Relaxed structures from a DFT study of the reaction O-Mg(C5H5)* + N2H4 → O-Mg(NHNH2)* + CpH (co-reactant's ligand exchange; following O-H* + MgCp2 → O-Mg(C5H5)* + CpH; the grafted Mg is bonded to one O and one OH of the surface) on α-cristobalite SiO2(101) with 4.9 single silanols per nm²

They can include metastable forms, forms that only their symmetry keeps from distorting, and reference structures, such as a clean host or a free molecule. Many lattices were held, and may come from another functional. Learned potentials proposed many of the starting structures, and made any amorphous part.

A slab (5 C, 24 H, 1 Mg, 2 N, 64 O and 32 Si atoms), relaxed in r2SCAN+rVV10 with the first 40 atoms held:
128
Lattice="12.8567 0 0 -2.0524 12.6918 0 0 0 25" pbc="T T F"
H 7.08 2.814 6
H 3.353 5.987 6
H -0.375 9.16 6
H 8.755 12.333 6
H 1.73 0.184 6.474
H 10.859 3.357 6.474
H 7.132 6.53 6.474
H 3.405 9.703 6.474
O 5.86 1.102 7.332
O 2.133 4.275 7.332
O 11.262 7.448 7.332
O 7.535 10.621 7.332
Si 6.589 2.542 7.355
Si 2.862 5.715 7.355
Si -0.866 8.888 7.355
Si 8.264 12.061 7.355
Si 2.254 0.294 7.843
O 9.266 0.518 7.774
Si 11.383 3.467 7.843
O 5.539 3.691 7.774
Si 7.656 6.64 7.843
O 1.812 6.864 7.774
Si 3.929 9.813 7.843
O 10.942 10.037 7.774
O 0 2.816 7.898
O 9.129 5.989 7.898
O 5.402 9.162 7.898
O 1.675 12.335 7.898
Si 5.232 0.017 8.345
O 2.383 1.84 8.29
Si 1.505 3.19 8.345
O 11.512 5.013 8.29
Si 10.634 6.363 8.345
O 7.785 8.186 8.29
Si 6.907 9.536 8.345
O 4.058 11.358 8.29
O 7.806 2.577 8.414
O 4.078 5.75 8.414
O 0.351 8.923 8.414
O 9.48 12.096 8.414
Si 9.105 1.721 8.846
O 10.408 2.676 8.868
Si 5.377 4.889 8.855
O 6.68 5.846 8.869
Si 1.652 8.069 8.863
O 2.96 9.016 8.865
Si 10.782 11.239 8.855
O -0.775 12.197 8.866
O 5.301 0.686 9.798
O 1.539 3.819 9.833
O 10.654 6.995 9.829
O 6.865 10.175 9.837
O 8.908 1.139 10.341
O 5.184 4.288 10.347
O 1.46 7.539 10.38
O 10.581 10.678 10.357
O 1.793 11.643 11.128
Si 4.579 0.384 11.2
O 0.03 2.186 11.233
O 9.156 5.365 11.249
Si 0.861 3.577 11.272
Si 9.975 6.766 11.268
O 5.513 8.475 11.313
Si 6.252 9.915 11.308
O 3.521 1.578 11.473
O -0.116 4.814 11.609
O 8.981 7.991 11.601
O 5.199 11.079 11.733
Si 9.391 1.37 11.866
Si 5.635 4.47 11.892
Si 1.917 7.765 11.926
Si 11.092 10.889 11.884
O 10.848 0.74 12.13
O -0.289 10.3 12.1
O 9.518 2.937 12.232
O 7.12 3.889 12.162
O 3.378 7.12 12.174
O 5.746 0.481 12.327
O 5.707 6.025 12.293
O 2.042 9.315 12.345
O -1.671 12.46 12.267
Si 12.39 1.133 12.367
O 2.01 3.524 12.42
Si 8.664 4.301 12.375
O 11.128 6.759 12.402
Si 4.935 7.439 12.431
O 7.456 9.992 12.384
Si 1.25 10.742 12.399
Si 3.328 2.623 12.691
Si 8.767 9.12 12.748
Si 4.998 12.313 12.749
O 8.328 0.607 12.82
O 4.609 3.613 12.825
Si -0.383 5.93 12.756
O 10.049 10.1 12.844
O 0.856 6.96 12.857
O 1.529 11.582 13.719
O -0.258 1.827 13.834
H 3.188 0.763 13.909
O 8.894 4.951 13.853
O 5.162 8.056 13.911
O 3.1 1.739 14.048
H 0.624 1.714 14.21
H 9.816 4.958 14.154
O -0.73 5.181 14.163
H 6.076 8.21 14.186
O 8.407 8.407 14.168
H -0.387 4.286 14.277
H 8.79 7.541 14.342
O 4.704 11.782 14.285
H 5.77 1.714 14.506
H 4.869 12.556 14.886
H 2.683 8.239 15.11
Mg 2.771 11.248 15.166
N 6.059 1.411 15.436
H 4.092 1.178 15.94
C 2.658 9.021 15.856
N 4.956 0.634 15.969
H 6.19 2.262 15.981
H 0.479 9.441 16.088
H 4.818 9.305 16.325
C 1.5 9.644 16.384
C 3.788 9.579 16.506
H 5.175 0.43 16.94
C 3.329 10.546 17.43
C 1.912 10.591 17.35
H 1.257 11.215 17.946
H 3.953 11.12 18.106

A slab (5 C, 24 H, 1 Mg, 2 N, 64 O and 32 Si atoms), relaxed in r2SCAN+rVV10 with the first 40 atoms held:
128
Lattice="12.8567 0 0 -2.0524 12.6918 0 0 0 25" pbc="T T F"
H 7.08 2.814 6
H 3.353 5.987 6
H -0.375 9.16 6
H 8.755 12.333 6
H 1.73 0.184 6.474
H 10.859 3.357 6.474
H 7.132 6.53 6.474
H 3.405 9.703 6.474
O 5.86 1.102 7.332
O 2.133 4.275 7.332
O 11.262 7.448 7.332
O 7.535 10.621 7.332
Si 6.589 2.542 7.355
Si 2.862 5.715 7.355
Si -0.866 8.888 7.355
Si 8.264 12.061 7.355
Si 2.254 0.294 7.843
O 9.266 0.518 7.774
Si 11.383 3.467 7.843
O 5.539 3.691 7.774
Si 7.656 6.64 7.843
O 1.812 6.864 7.774
Si 3.929 9.813 7.843
O 10.942 10.037 7.774
O 0 2.816 7.898
O 9.129 5.989 7.898
O 5.402 9.162 7.898
O 1.675 12.335 7.898
Si 5.232 0.017 8.345
O 2.383 1.84 8.29
Si 1.505 3.19 8.345
O 11.512 5.013 8.29
Si 10.634 6.363 8.345
O 7.785 8.186 8.29
Si 6.907 9.536 8.345
O 4.058 11.358 8.29
O 7.806 2.577 8.414
O 4.078 5.75 8.414
O 0.351 8.923 8.414
O 9.48 12.096 8.414
Si 9.11 1.721 8.847
O 10.407 2.682 8.865
Si 5.379 4.891 8.853
O 6.68 5.849 8.866
Si 1.649 8.064 8.854
O 2.955 9.016 8.866
Si 10.78 11.238 8.854
O -0.776 12.195 8.865
O 5.232 0.679 9.813
O 1.54 3.851 9.813
O 10.669 7.01 9.821
O 6.884 10.167 9.837
O 8.953 1.136 10.344
O 1.45 7.463 10.34
O 10.57 10.665 10.349
O 5.212 4.304 10.355
O 0.119 2.169 11.233
O 9.164 5.394 11.234
Si 4.588 0.43 11.271
Si 0.88 3.598 11.254
Si 9.99 6.788 11.259
Si 6.267 9.968 11.316
O 1.792 11.691 11.272
O 5.481 8.549 11.354
O 3.558 1.635 11.62
O -0.161 4.791 11.584
O 8.993 8.008 11.591
O 5.276 11.182 11.703
Si 9.448 1.393 11.864
Si 5.685 4.523 11.887
Si 1.933 7.693 11.87
Si -1.743 10.862 11.867
O -0.281 10.227 12.038
O 3.396 7.043 12.111
O 10.911 0.779 12.15
O 9.576 2.973 12.188
O 7.157 3.916 12.183
O 2.076 9.246 12.236
O -1.628 12.43 12.243
O 5.795 0.534 12.348
O 5.787 6.089 12.254
Si 12.47 1.123 12.371
O 2.045 3.652 12.376
Si 8.709 4.319 12.359
O 11.138 6.767 12.4
Si 4.924 7.452 12.411
O 7.473 9.997 12.398
Si 1.25 10.646 12.42
Si -0.385 5.91 12.733
Si 8.784 9.125 12.749
O 8.376 0.684 12.837
Si 3.341 2.761 12.766
O 0.879 6.91 12.834
O 10.07 10.097 12.849
Si 5.053 12.352 12.808
O 4.665 3.713 12.86
O -0.127 1.805 13.835
O 8.959 4.954 13.848
O 5.055 8.022 13.933
O 1.463 11.237 13.863
H 0.794 1.762 14.141
H 9.892 4.976 14.117
O -0.732 5.167 14.148
O 2.989 2.131 14.21
H 5.946 8.285 14.199
O 8.45 8.387 14.167
H -0.357 4.285 14.27
H 8.757 7.478 14.262
O 4.747 11.896 14.303
H 5.954 2.297 14.582
H 3.665 1.571 14.702
H 6.72 0.802 14.886
Mg 2.93 11.669 14.934
H 2.7 8.854 15.228
N 6.126 1.581 15.301
N 4.912 0.885 15.706
H 6.633 2.013 16.073
C 2.706 9.504 16.097
H 0.5 9.881 16.4
H 4.572 1.356 16.537
H 4.836 9.717 16.495
C 3.809 9.945 16.748
C 1.51 10.049 16.752
C 1.89 10.794 17.81
C 3.382 10.771 17.922
H 3.827 11.776 17.932
H 1.239 11.333 18.487
H 3.708 10.297 18.859

A slab (5 C, 24 H, 1 Mg, 2 N, 64 O and 32 Si atoms), relaxed in r2SCAN+rVV10 with the first 40 atoms held:
128
Lattice="12.8567 0 0 -2.0524 12.6918 0 0 0 25" pbc="T T F"
H 7.08 2.814 6
H 3.353 5.987 6
H -0.375 9.16 6
H 8.755 12.333 6
H 1.73 0.184 6.474
H 10.859 3.357 6.474
H 7.132 6.53 6.474
H 3.405 9.703 6.474
O 5.86 1.102 7.332
O 2.133 4.275 7.332
O 11.262 7.448 7.332
O 7.535 10.621 7.332
Si 6.589 2.542 7.355
Si 2.862 5.715 7.355
Si -0.866 8.888 7.355
Si 8.264 12.061 7.355
Si 2.254 0.295 7.843
O 9.267 0.518 7.774
Si 11.383 3.467 7.843
O 5.539 3.691 7.774
Si 7.656 6.64 7.843
O 1.812 6.864 7.774
Si 3.929 9.813 7.843
O 10.941 10.037 7.774
O 0 2.816 7.898
O 9.129 5.989 7.898
O 5.402 9.162 7.898
O 1.675 12.335 7.898
Si 5.232 0.017 8.345
O 2.383 1.84 8.29
Si 1.505 3.19 8.345
O 11.512 5.013 8.29
Si 10.634 6.363 8.345
O 7.785 8.186 8.29
Si 6.907 9.536 8.345
O 4.058 11.358 8.29
O 7.806 2.577 8.414
O 4.078 5.75 8.414
O 0.351 8.923 8.414
O 9.481 12.096 8.414
Si 9.104 1.719 8.852
O 10.407 2.675 8.867
Si 5.377 4.89 8.857
O 6.681 5.845 8.868
Si 1.652 8.07 8.864
O 2.961 9.016 8.863
Si 10.78 11.238 8.854
O -0.776 12.196 8.864
O 5.292 0.668 9.811
O 1.521 3.824 9.829
O 10.638 6.987 9.833
O 6.927 10.175 9.824
O 8.898 1.139 10.349
O 5.174 4.318 10.359
O 1.461 7.56 10.388
O 10.57 10.671 10.351
O 1.723 11.672 11.139
Si 4.551 0.391 11.21
O -0.011 2.208 11.232
O 5.473 8.486 11.227
Si 0.826 3.597 11.263
O 9.145 5.351 11.264
Si 9.95 6.761 11.27
Si 6.239 9.915 11.252
O 3.534 1.62 11.477
O -0.143 4.844 11.591
O 8.946 7.986 11.591
O 5.197 11.112 11.57
Si 9.347 1.348 11.89
Si 5.599 4.51 11.91
Si 1.887 7.809 11.939
Si 11.048 10.896 11.886
O -0.34 10.305 12.134
O 10.818 0.753 12.159
O 7.078 3.932 12.194
O 3.356 7.19 12.213
O -1.71 12.472 12.245
O 9.441 2.914 12.271
O 5.672 6.071 12.313
O 5.71 0.438 12.359
Si 12.363 1.15 12.372
O 1.975 3.553 12.407
Si 8.633 4.305 12.401
O 11.102 6.778 12.407
Si 4.92 7.497 12.399
O 1.998 9.359 12.362
O 7.386 9.966 12.392
Si 1.191 10.78 12.423
Si 3.292 2.657 12.695
Si 8.719 9.112 12.737
Si 4.967 12.247 12.696
O 8.296 0.53 12.82
O 4.559 3.666 12.836
Si -0.406 5.949 12.75
O 9.982 10.114 12.829
O 0.829 6.985 12.855
O 1.457 11.644 13.73
O -0.254 1.837 13.834
O 5.228 8.217 13.833
H 3.129 0.795 13.916
O 8.88 4.975 13.867
O 3.02 1.773 14.039
H 6.149 8.165 14.134
O 4.596 11.464 14.108
H 0.644 1.741 14.183
H 5.714 1.675 14.219
H 9.795 4.948 14.185
O -0.744 5.193 14.155
O 8.359 8.39 14.156
H 4.997 10.587 14.229
H -0.38 4.309 14.284
H 8.781 7.545 14.349
H 2.689 8.336 15.118
N 6.017 1.615 15.186
Mg 2.738 11.392 15.173
H 5.943 2.558 15.561
N 5.073 0.754 15.864
C 2.642 9.126 15.854
H 4.17 1.22 15.976
H 0.46 9.549 16.007
C 1.47 9.753 16.338
H 4.786 9.395 16.422
C 3.751 9.693 16.536
H 5.447 0.586 16.793
C 1.849 10.713 17.306
C 3.262 10.669 17.434
H 1.175 11.341 17.874
H 3.861 11.251 18.124

A slab (5 C, 24 H, 1 Mg, 2 N, 64 O and 32 Si atoms), relaxed in r2SCAN+rVV10 with the first 40 atoms held:
128
Lattice="12.8567 0 0 -2.0524 12.6918 0 0 0 25" pbc="T T F"
H 7.08 2.814 6
H 3.353 5.987 6
H -0.375 9.16 6
H 8.755 12.333 6
H 1.73 0.184 6.474
H 10.859 3.357 6.474
H 7.132 6.53 6.474
H 3.405 9.703 6.474
O 5.86 1.102 7.332
O 2.133 4.275 7.332
O 11.262 7.448 7.332
O 7.535 10.621 7.332
Si 6.589 2.542 7.355
Si 2.862 5.715 7.355
Si -0.866 8.888 7.355
Si 8.264 12.061 7.355
Si 2.254 0.295 7.843
O 9.267 0.518 7.774
Si 11.383 3.467 7.843
O 5.539 3.691 7.774
Si 7.656 6.64 7.843
O 1.812 6.864 7.774
Si 3.929 9.813 7.843
O 10.941 10.037 7.774
O 0 2.816 7.898
O 9.129 5.989 7.898
O 5.402 9.162 7.898
O 1.675 12.335 7.898
Si 5.232 0.017 8.345
O 2.383 1.84 8.29
Si 1.505 3.19 8.345
O 11.512 5.013 8.29
Si 10.634 6.363 8.345
O 7.785 8.186 8.29
Si 6.907 9.536 8.345
O 4.058 11.358 8.29
O 7.806 2.577 8.414
O 4.078 5.75 8.414
O 0.351 8.923 8.414
O 9.481 12.096 8.414
Si 9.103 1.719 8.851
O 10.407 2.674 8.867
Si 5.377 4.891 8.856
O 6.681 5.846 8.867
Si 1.652 8.07 8.864
O 2.96 9.017 8.862
Si 10.78 11.238 8.853
O -0.776 12.196 8.864
O 5.293 0.665 9.813
O 1.517 3.818 9.834
O 10.64 6.995 9.829
O 6.929 10.178 9.823
O 8.893 1.141 10.349
O 10.565 10.669 10.349
O 5.178 4.314 10.355
O 1.468 7.557 10.388
O 1.712 11.679 11.141
Si 4.545 0.395 11.211
O -0.022 2.21 11.242
O 5.467 8.496 11.22
Si 6.238 9.92 11.249
Si 0.826 3.593 11.27
O 9.156 5.354 11.255
Si 9.954 6.767 11.266
O 3.531 1.626 11.47
O -0.138 4.845 11.602
O 8.943 7.987 11.59
O 5.2 11.122 11.564
Si 9.343 1.355 11.889
Si 5.608 4.514 11.905
Si 1.894 7.811 11.939
Si 11.044 10.894 11.883
O -0.346 10.299 12.128
O 10.807 0.745 12.159
O 7.089 3.938 12.185
O 3.363 7.195 12.221
O -1.715 12.47 12.243
O 9.449 2.919 12.27
O 5.685 6.077 12.295
O 5.697 0.439 12.366
Si 12.352 1.145 12.374
O 1.972 3.54 12.417
Si 8.641 4.312 12.396
O 11.107 6.788 12.401
Si 4.93 7.5 12.395
O 1.999 9.364 12.353
O 7.383 9.97 12.391
Si 1.184 10.779 12.42
Si 3.306 2.663 12.692
Si 8.715 9.113 12.736
Si 4.958 12.257 12.684
O 8.28 0.553 12.826
O 4.561 3.682 12.828
Si -0.403 5.96 12.752
O 9.979 10.115 12.83
O 0.835 6.99 12.856
O 1.439 11.632 13.735
O -0.275 1.82 13.843
O 5.255 8.213 13.826
H 3.142 0.797 13.914
O 8.894 4.984 13.86
O 3.069 1.777 14.044
H 6.176 8.152 14.126
O 4.609 11.492 14.113
H 0.618 1.723 14.198
H 9.813 4.967 14.169
O -0.754 5.218 14.161
O 8.352 8.392 14.154
H -0.362 4.352 14.321
H 5.046 10.638 14.262
H 8.778 7.551 14.354
H 5.1 1.295 14.988
H 2.957 8.281 15.048
Mg 2.7 11.324 15.18
N 5.156 0.661 15.784
C 2.777 9.044 15.792
H 0.557 9.23 15.799
H 6.106 0.756 16.137
C 1.516 9.533 16.201
H 3.574 1.747 16.318
H 4.838 9.515 16.517
C 3.772 9.705 16.561
N 4.293 1.235 16.823
H 3.82 0.437 17.245
C 1.726 10.501 17.214
C 3.122 10.601 17.442
H 0.948 11.017 17.763
H 3.604 11.234 18.177

A slab (5 C, 24 H, 1 Mg, 2 N, 64 O and 32 Si atoms), relaxed in r2SCAN+rVV10 with the first 40 atoms held:
128
Lattice="12.8567 0 0 -2.0524 12.6918 0 0 0 25" pbc="T T F"
H 7.08 2.814 6
H 3.353 5.987 6
H -0.375 9.16 6
H 8.755 12.333 6
H 1.73 0.184 6.474
H 10.859 3.357 6.474
H 7.132 6.53 6.474
H 3.405 9.703 6.474
O 5.86 1.102 7.332
O 2.133 4.275 7.332
O 11.262 7.448 7.332
O 7.535 10.621 7.332
Si 6.589 2.542 7.355
Si 2.862 5.715 7.355
Si -0.866 8.888 7.355
Si 8.264 12.061 7.355
Si 2.254 0.295 7.843
O 9.267 0.518 7.774
Si 11.383 3.467 7.843
O 5.539 3.691 7.774
Si 7.656 6.64 7.843
O 1.812 6.864 7.774
Si 3.929 9.813 7.843
O 10.941 10.037 7.774
O 0 2.816 7.898
O 9.129 5.989 7.898
O 5.402 9.162 7.898
O 1.675 12.335 7.898
Si 5.232 0.017 8.345
O 2.383 1.84 8.29
Si 1.505 3.19 8.345
O 11.512 5.013 8.29
Si 10.634 6.363 8.345
O 7.785 8.186 8.29
Si 6.907 9.536 8.345
O 4.058 11.358 8.29
O 7.806 2.577 8.414
O 4.078 5.75 8.414
O 0.351 8.923 8.414
O 9.481 12.096 8.414
Si 9.109 1.721 8.85
O 10.408 2.679 8.867
Si 5.377 4.889 8.851
O 6.679 5.848 8.866
Si 1.651 8.062 8.854
O 2.953 9.021 8.864
Si 10.783 11.238 8.857
O -0.775 12.198 8.863
O 5.197 0.644 9.846
O 1.498 3.895 9.784
O 10.653 7.017 9.82
O 6.939 10.189 9.82
O 5.195 4.276 10.337
O 1.476 7.446 10.337
O 8.943 1.148 10.355
O 10.607 10.672 10.361
O 0.117 2.213 11.233
Si 0.842 3.664 11.227
O 9.164 5.4 11.245
O 5.423 8.569 11.213
Si 6.241 9.962 11.248
Si 4.534 0.446 11.314
Si 9.969 6.807 11.258
O 1.684 11.741 11.342
O -0.222 4.834 11.565
O 8.963 8.033 11.574
O 5.246 11.2 11.564
O 3.566 1.683 11.702
Si 9.431 1.4 11.88
Si 5.669 4.54 11.864
Si 1.935 7.705 11.872
Si 11.088 10.897 11.898
O 5.811 6.123 12.135
O 10.901 0.812 12.171
O 9.523 2.97 12.233
O 7.135 3.928 12.153
O 3.408 7.097 12.164
O 2.048 9.272 12.179
O -0.327 10.259 12.189
O 2.045 3.785 12.287
Si 4.962 7.48 12.334
O -1.653 12.472 12.251
O 5.746 0.469 12.415
Si 12.461 1.177 12.38
Si 8.677 4.338 12.374
O 11.12 6.829 12.398
O 7.382 9.986 12.4
Si 1.232 10.649 12.487
Si -0.414 5.952 12.727
Si 8.729 9.144 12.73
Si 5.036 12.33 12.692
O 8.369 0.611 12.83
Si 3.295 2.877 12.777
O 0.872 6.926 12.822
O 9.983 10.154 12.836
O 4.619 3.814 12.858
O -0.132 1.874 13.831
O 8.918 4.999 13.846
O 5.28 8.1 13.802
O 1.577 11.171 13.935
H 0.81 2.011 14.052
O -0.771 5.218 14.141
H 6.21 8.071 14.074
O 8.374 8.407 14.145
O 2.769 2.37 14.206
H 9.839 4.987 14.15
O 4.77 11.57 14.153
H -0.377 4.352 14.301
H 8.805 7.565 14.33
H 5.471 10.965 14.435
H 3.018 1.595 14.817
H 3.156 7.976 15.244
Mg 3.017 10.947 15.183
H 0.848 12.287 15.334
H 5.122 1.078 15.569
N 3.246 0.422 15.833
N 4.678 0.25 15.961
C 3.171 8.773 15.973
H 5.351 9.215 16.174
H 1.023 9.008 16.51
C 4.33 9.441 16.453
H 2.813 0.502 16.746
C 2.052 9.308 16.655
H 4.936 0.199 16.942
C 3.923 10.381 17.43
C 2.516 10.297 17.552
H 4.58 11.025 18.002
H 1.898 10.871 18.234

A slab (5 C, 24 H, 1 Mg, 2 N, 64 O and 32 Si atoms), relaxed in r2SCAN+rVV10 with the first 40 atoms held:
128
Lattice="12.8567 0 0 -2.0524 12.6918 0 0 0 25" pbc="T T F"
H 7.08 2.814 6
H 3.353 5.987 6
H -0.375 9.16 6
H 8.755 12.333 6
H 1.73 0.184 6.474
H 10.859 3.357 6.474
H 7.132 6.53 6.474
H 3.405 9.703 6.474
O 5.86 1.102 7.332
O 2.133 4.275 7.332
O 11.262 7.448 7.332
O 7.535 10.621 7.332
Si 6.589 2.542 7.355
Si 2.862 5.715 7.355
Si -0.866 8.888 7.355
Si 8.264 12.061 7.355
Si 2.254 0.294 7.843
O 9.266 0.518 7.774
Si 11.383 3.467 7.843
O 5.539 3.691 7.774
Si 7.656 6.64 7.843
O 1.812 6.864 7.774
Si 3.929 9.813 7.843
O 10.942 10.037 7.774
O 0 2.816 7.898
O 9.129 5.989 7.898
O 5.402 9.162 7.898
O 1.675 12.335 7.898
Si 5.232 0.017 8.345
O 2.383 1.84 8.29
Si 1.505 3.19 8.345
O 11.512 5.013 8.29
Si 10.634 6.363 8.345
O 7.785 8.186 8.29
Si 6.907 9.536 8.345
O 4.058 11.358 8.29
O 7.806 2.577 8.414
O 4.078 5.75 8.414
O 0.351 8.923 8.414
O 9.48 12.096 8.414
Si 9.104 1.718 8.851
O 10.407 2.675 8.867
Si 5.377 4.89 8.857
O 6.68 5.846 8.868
Si 1.653 8.071 8.864
O 2.961 9.017 8.863
Si 10.78 11.239 8.853
O -0.776 12.197 8.865
O 5.294 0.673 9.809
O 1.519 3.83 9.828
O 10.633 6.987 9.834
O 6.923 10.174 9.825
O 8.904 1.131 10.345
O 10.575 10.666 10.348
O 5.174 4.312 10.357
O 1.466 7.563 10.389
O 1.727 11.68 11.14
Si 4.551 0.4 11.208
O -0.021 2.228 11.237
O 5.473 8.492 11.241
Si 0.822 3.612 11.262
O 9.131 5.372 11.281
Si 9.946 6.776 11.275
Si 6.237 9.921 11.256
O 3.532 1.627 11.471
O -0.139 4.865 11.592
O 8.953 8.011 11.595
O 5.197 11.121 11.573
Si 9.355 1.353 11.884
Si 5.601 4.505 11.909
Si 1.893 7.817 11.94
Si 11.057 10.907 11.878
O -0.335 10.311 12.133
O 10.822 0.754 12.165
O 9.451 2.922 12.246
O 7.079 3.925 12.197
O 3.358 7.191 12.219
O -1.695 12.486 12.216
O 5.674 6.066 12.306
O 5.711 0.452 12.356
Si 12.368 1.156 12.37
O 1.975 3.566 12.403
Si 8.632 4.305 12.405
O 11.1 6.793 12.409
Si 4.924 7.492 12.407
O 2.007 9.368 12.359
O 7.386 9.983 12.395
Si 1.197 10.787 12.423
Si 3.287 2.663 12.689
Si 8.725 9.139 12.74
Si 4.97 12.264 12.691
O 8.3 0.545 12.817
O 4.557 3.667 12.836
Si -0.406 5.969 12.752
O 9.988 10.141 12.831
O 0.829 7.003 12.858
O 1.459 11.651 13.731
O -0.239 1.82 13.839
O 5.235 8.191 13.848
H 3.118 0.799 13.907
O 8.88 4.944 13.882
O 2.998 1.775 14.029
H 6.158 8.143 14.142
O 4.595 11.504 14.114
H 0.668 1.738 14.168
H 5.737 1.67 14.214
H 9.797 4.926 14.193
O -0.747 5.219 14.159
O 8.363 8.431 14.164
H -0.339 4.361 14.322
H 5.035 10.657 14.288
H 8.86 7.648 14.422
H 2.664 8.365 15.125
N 5.988 1.663 15.198
Mg 2.743 11.42 15.174
H 5.852 2.618 15.524
N 5.044 0.79 15.86
H 4.13 1.24 15.942
C 2.646 9.156 15.863
H 0.473 9.598 16.074
H 4.806 9.401 16.371
C 1.493 9.795 16.376
C 3.778 9.711 16.513
H 5.397 0.639 16.8
C 1.909 10.751 17.333
C 3.324 10.695 17.422
H 1.257 11.385 17.92
H 3.949 11.276 18.09

A slab (5 C, 20 H, 1 Mg, 64 O and 32 Si atoms), relaxed in r2SCAN+rVV10 with the first 40 atoms held:
122
Lattice="12.8567 0 0 -2.0524 12.6918 0 0 0 25" pbc="T T F"
H 7.08 2.814 6
H 3.353 5.987 6
H -0.375 9.16 6
H 8.755 12.333 6
H 1.73 0.184 6.474
H 10.859 3.357 6.474
H 7.132 6.53 6.474
H 3.405 9.703 6.474
O 5.86 1.102 7.332
O 2.133 4.275 7.332
O 11.262 7.448 7.332
O 7.535 10.621 7.332
Si 6.589 2.542 7.355
Si 2.862 5.715 7.355
Si -0.866 8.888 7.355
Si 8.264 12.061 7.355
Si 2.254 0.294 7.843
O 9.266 0.518 7.774
Si 11.383 3.467 7.843
O 5.539 3.691 7.774
Si 7.656 6.64 7.843
O 1.812 6.864 7.774
Si 3.929 9.813 7.843
O 10.942 10.037 7.774
O 0 2.816 7.898
O 9.129 5.989 7.898
O 5.402 9.162 7.898
O 1.675 12.335 7.898
Si 5.232 0.017 8.345
O 2.383 1.84 8.29
Si 1.505 3.19 8.345
O 11.512 5.013 8.29
Si 10.634 6.363 8.345
O 7.785 8.186 8.29
Si 6.907 9.536 8.345
O 4.058 11.358 8.29
O 7.806 2.577 8.414
O 4.078 5.75 8.414
O 0.351 8.923 8.414
O 9.48 12.096 8.414
Si 9.106 1.721 8.849
O 10.408 2.676 8.867
Si 5.377 4.889 8.855
O 6.679 5.848 8.866
Si 1.651 8.068 8.858
O 2.958 9.018 8.865
Si 10.781 11.238 8.855
O -0.776 12.197 8.865
O 5.274 0.671 9.811
O 1.524 3.827 9.829
O 10.645 7.004 9.825
O 6.908 10.175 9.83
O 8.917 1.142 10.349
O 5.183 4.296 10.347
O 1.457 7.527 10.369
O 10.586 10.663 10.352
Si 4.544 0.407 11.219
O 0.027 2.2 11.244
O 9.148 5.373 11.242
O 1.724 11.681 11.168
Si 0.847 3.599 11.273
Si 9.96 6.777 11.263
O 5.464 8.518 11.273
Si 6.244 9.935 11.276
O 3.529 1.626 11.513
O -0.142 4.832 11.603
O 8.959 8.002 11.593
O 5.223 11.148 11.617
Si 9.395 1.382 11.878
Si 5.63 4.501 11.892
Si 1.913 7.758 11.911
Si 11.075 10.886 11.884
O -0.316 10.281 12.135
O 10.85 0.759 12.161
O 9.501 2.949 12.238
O 7.11 3.913 12.16
O 3.375 7.121 12.165
O -1.676 12.46 12.238
O 5.731 6.07 12.251
O 2.044 9.314 12.314
O 5.71 0.458 12.354
Si 12.402 1.141 12.381
O 1.996 3.576 12.415
Si 8.654 4.319 12.379
O 11.115 6.784 12.396
Si 4.929 7.463 12.396
O 7.408 9.986 12.401
Si 1.225 10.727 12.413
Si 3.317 2.686 12.723
Si -0.401 5.949 12.75
Si 8.737 9.123 12.744
Si 4.993 12.331 12.687
O 8.327 0.601 12.826
O 4.581 3.696 12.828
O 0.848 6.969 12.847
O 10.007 10.117 12.834
O 8.895 4.984 13.846
O 1.548 11.481 13.773
O -0.218 1.804 13.851
O 5.173 8.103 13.87
H 3.218 0.896 14.054
O 3.025 1.851 14.091
H 0.688 1.746 14.187
H 9.807 4.952 14.169
O -0.754 5.229 14.169
H 6.092 8.121 14.175
O 8.376 8.41 14.166
O 4.648 11.661 14.172
H -0.322 4.392 14.37
H 8.802 7.57 14.369
H 5.373 11.24 14.652
Mg 2.876 10.987 15.037
H 3.076 8.062 15.803
C 3.051 9.032 16.28
H 5.217 9.538 16.448
H 0.873 9.394 16.598
C 4.184 9.822 16.608
C 1.895 9.731 16.709
C 3.728 11.014 17.224
C 2.31 10.961 17.282
H 4.349 11.812 17.61
H 1.663 11.715 17.708
